First-principles data

Mo (Im-3m), complex of substitutional W_Mo with off-centre F_Mo, separated by 4.58 Å, their lattice sites by 4.46 Å, 1 host atom adjacent to both, 5 Mo around F, 108-site supercell
functional: r2SCAN
minimum F-Mo distance: 2.19 Å
displacement of F from the ideal lattice site: 1.05 Å